Computed values

PBEsol gives BaSr3Zn8Al2Sn6 (#42) an energy of mixing from Ba2Zn4AlSn3 and Sr2Zn4AlSn3 in the P-4m2 structure of 1.867 meV/atom.

HSE06 predicts that the neutral B vacancy (V_{B}) in Ir3B2 (#43) (30-atom cell) has a density of states within about 0.4 eV of the Fermi level of 0.446 states/eV per atom.

GAM predicts that the (10-10) surface of UAu2 (P6/mmm) (8.3 Å film) (remark: not the ground state) has a work function of 4.49 eV.

DD-r²SCANH gives substitutional Hg on the Li site (Hg_{Li}) in Li2O (#225) (1 in 32) a calculated gap between filled and empty levels of 3.147 eV, a net spin moment of the cell of 1 μB and a largest spin moment on one atom of 0.166 μB.

LDA predicts that MgNiIn (100) (#62) (12.8 Å film) has a work function of 3.98 eV.

r²SCAN+rVV10 predicts that CrIr5 (#123) has a volume of 13.6 Å³ per atom.

HSE06 predicts that the neutral Ni vacancy (V_{Ni}) in Mg2NiAg (#225) (32-atom cell) has a density of states within about 0.4 eV of the Fermi level of 0.317 states/eV per atom.

HSE12s predicts that PdNiIn3 (11-20) (#164) (6.7 Å film) (remark: doubtful: it includes the strain energy of another functional's geometry) has a surface energy of 0.97 J/m².

r2SCAN predicts that the neutral Nb vacancy (V_{Nb}) in NbWMo6 (#123) (32-atom cell) has a mean outward shift of the defect site's first shell of neighbours of -0.034 Å and a largest shift of a host atom of 0.040 Å.

r2SCAN gives ZrIrGa2 (Cmcm) a lattice constant a of 4.235 Å, a lattice constant b of 9.734 Å, a lattice constant c of 6.449 Å, a density of 10.57 g/cm³, a mean distance to the nearest neighbour of 2.599 Å and a mean distance from Ga to its 12 nearest neighbours of 2.890 Å.

r²SCAN+rVV10 predicts that substitutional Li on the Ti site (Li_{Ti}) in ordered Zr0.5Ti0.5Te2 (#10) (1 in 4) has a lattice constant a of 6.564 Å, a lattice constant b of 3.924 Å, a lattice constant c of 6.770 Å, a mean distance from the doped site to its 6 nearest neighbours of 2.917 Å and a change in volume per atom of -0.051 %.

r2SCAN gives a neutral V vacancy (16-fold site) in V5Cr (P63/mmc) (36-atom cell) a mean outward shift of the defect site's first shell of neighbours of 0.025 Å and a largest shift of a host atom of 0.121 Å.

PBEsol gives ErCuGe (11-20) (#186) (4.2 Å film) a work function of 3.53 eV.

r²SCAN+rVV10+SOC predicts that the neutral Mg vacancy (V_{Mg}) (next to 7 Cu, 1 Ir and 6 Mg) in Mg3IrCu2 (#164) (48-atom cell) has a density of states within about 0.4 eV of the Fermi level of 0.313 states/eV per atom.

HISS gives Hf5Fe4Cu (110) (#123) (8.7 Å film) (remark: doubtful) a spin polarisation near the Fermi level of 5.98 %.

PBEsol gives ScGe (#11) a density of states within about 0.4 eV of the Fermi level of 0.510 states/eV per atom, a shear modulus (Hill average) of 63.33 GPa, a Young's modulus (Hill average) of 156.4 GPa, a Poisson's ratio (Hill average) of 0.235, a longitudinal speed of sound in a polycrystal of 5.896 km/s and a transverse speed of sound in a polycrystal of 3.471 km/s.